Simulation summary

Compound	Space group	Functional	Shear modulus [GPa]	Young's modulus [GPa]
AlCo3Ga4Ir2	C2/m	r²SCAN	91	238